Simulation summary

formula; space group; case; functional; remark; result
NbN; P-6m2; dissolved Pt, rich limits set by the pure elements or spontaneous vacancies, ignoring other compounds; PBEsol on r²SCAN geometries; the same calculation in r2SCAN missed its lab check; "equilibrium E_a for Nb-vacancy-assisted diffusion from the ground-state site, Nb-rich 5.96 eV; equilibrium activation energy Q for diffusion via N vacancies in the Nb-rich limit, measured from its lowest-energy site 6.66 eV; equilibrium activation energy Q for diffusion via Nb vacancies in the N-rich limit, measured from its lowest-energy site 3.30 eV; equilibrium E_a for N-vacancy-assisted diffusion from the ground-state site, N-rich 14.64 eV"
Nb2N; P-31m; dissolved Cr, rich limits set by the pure elements or spontaneous vacancies, ignoring other compounds; r²SCAN; this method missed its lab check; "equilibrium E_a for Nb-vacancy-assisted diffusion from the ground-state site, Nb-rich 5.48 eV; equilibrium activation energy Q for diffusion via Nb vacancies in the N-rich limit, measured from its lowest-energy site 3.90 eV"